Computed values

CsRbPtC₂ in #156, point defect Cs_Rb⁰, 30-atom cell by r2SCAN => mean outward relaxation of the nearest neighbours around the defect 0.056 Å, greatest distance moved by any host atom 0.075 Å
Hf₃TaSe₈ in #164, point defect Va_Se⁰ (site 3 of 4), 36-atom cell by r2SCAN+D3(BJ) => mean outward relaxation of the nearest neighbours around the defect 0.294 Å, greatest distance moved by any host atom 0.316 Å
Fe₅Co₂Ni in #139, point defect Va_Fe⁰ (next to 8 Fe), 32-atom cell by r2SCAN => mean outward relaxation of the nearest neighbours around the defect -0.071 Å, greatest distance moved by any host atom 0.071 Å
Y₂ZnAl in #38, point defect Va_Zn⁰, 24-atom cell by r2SCAN (remark: doubtful: the result may have an error that comes from the set-up or the analysis) => mean outward relaxation of the nearest neighbours around the defect 0.059 Å
Pt₂Cu₃ in #12, point defect Va_Pt⁰, 30-atom cell by r2SCAN => mean outward relaxation of the nearest neighbours around the defect -0.047 Å, greatest distance moved by any host atom 0.082 Å
Hf₄Zr₂C₃N₃ in #25, point defect Va_N⁰ (site 2 of 3), 24-atom cell by r2SCAN => mean outward relaxation of the nearest neighbours around the defect 0.072 Å, greatest distance moved by any host atom 0.123 Å
Cd₃ZnSe₂Te₂ in #38, point defect Va_Se⁰ (next to 2 Cd and 2 Zn), 32-atom cell by r2SCAN => mean outward relaxation of the nearest neighbours around the defect 0.021 Å, greatest distance moved by any host atom 0.780 Å
Ti₄TaC₄ in #87, point defect Va_Ta⁰, 36-atom cell by r2SCAN => mean outward relaxation of the nearest neighbours around the defect 0.091 Å, greatest distance moved by any host atom 0.093 Å
MnHfF6 in Fm-3m, neutral Mn-on-Hf antisite, 32-atom cell by r2SCAN => mean outward relaxation of the nearest neighbours around the defect -0.122 Å, greatest distance moved by any host atom 0.122 Å
Hf₂WTiC₄ in #160, point defect Ti_W⁰, 32-atom cell by r2SCAN => mean outward relaxation of the nearest neighbours around the defect 0.006 Å, greatest distance moved by any host atom 0.019 Å
ScHfN in #156, point defect Va_Sc⁰, 27-atom cell by r2SCAN => mean outward relaxation of the nearest neighbours around the defect 0.139 Å, greatest distance moved by any host atom 0.142 Å
Mo₂CoNi in #139, point defect Mo_Co⁰, 32-atom cell by r2SCAN => mean outward relaxation of the nearest neighbours around the defect 0.049 Å, greatest distance moved by any host atom 0.061 Å
InAl₄N₅ in #44, point defect Va_N⁰ (next to 3 Al and 1 In), 50-atom cell by HSE06 => mean outward relaxation of the nearest neighbours around the defect -0.010 Å, greatest distance moved by any host atom 0.228 Å
Hf₃Zr₃C₄N₂ in #164, point defect Va_Zr⁰ (next to 3 C and 3 N), 36-atom cell by r2SCAN => mean outward relaxation of the nearest neighbours around the defect 0.145 Å, greatest distance moved by any host atom 0.149 Å
Ga₇P₆Sb in #160, point defect Va_P⁰ (site 6 of 6), 42-atom cell by r2SCAN => mean outward relaxation of the nearest neighbours around the defect -0.325 Å, greatest distance moved by any host atom 0.445 Å
LaPdAuSn₂ in #129, point defect Va_Au⁰, 30-atom cell by r2SCAN => mean outward relaxation of the nearest neighbours around the defect -0.114 Å, greatest distance moved by any host atom 0.115 Å
TaWC in #164, point defect Va_Ta⁰ (site 1 of 2), 48-atom cell by r2SCAN => mean outward relaxation of the nearest neighbours around the defect -0.024 Å, greatest distance moved by any host atom 0.079 Å
SnPt₂SSe₅ in #156, point defect Va_Pt⁰ (next to 3 S and 3 Se), 36-atom cell by r2SCAN+D3(BJ) => mean outward relaxation of the nearest neighbours around the defect 0.065 Å, greatest distance moved by any host atom 0.398 Å
NaAgO in #67, point defect Va_Na⁰, 24-atom cell by r2SCAN => mean outward relaxation of the nearest neighbours around the defect 0.139 Å, greatest distance moved by any host atom 0.382 Å